Calculated properties

Formula, Space group, Case, Functional, Remark, ²⁹Si Fermi contact term [MHz], Anisotropic HF interaction constant b for ²⁹Si (defined by A∥ = a + 2b) [MHz]
diamond cubic Si, Fd-3m, "Se on Si's site next to a vacancy of Si, charge +1, spin 1/2, about Cs symmetry, nucleus: Si with 4 Si at 2.35 to 2.36 Å, 5.92 Å from the atom with the most spin, mean of 2 alike", PBEsol on HSE06 geometries, the isotropic part lacks core polarization, -12.0, -1.97